crystal; space group; case; functional; result; measured
L12 PuPd3; Pm-3m; (111) surface, 9.3 Å film; vdW-DF-cx; calculated band gap 0.00 eV; bulk PuPd3 (AuCu3 type, Pm-3m): band gap = 0 eV (a metal, no gap)
Lu₄PtCd; F-43m, #216; neutral vacant platinum site (Va_Pt), 24-atom cell; r2SCAN; "mean outward shift of the defect site's first shell of neighbours -0.027 Å; largest shift of a host atom 0.064 Å"; -
InAl₄AsSb₄; Imm2, #44; -; HSE06; volume 29.0 Å³ per atom; -
KMg₂Cd₂As₃; R-3m, #166; (11-20) surface, 4.4 Å film; HSE06; calculated smallest direct gap 1.935 eV; -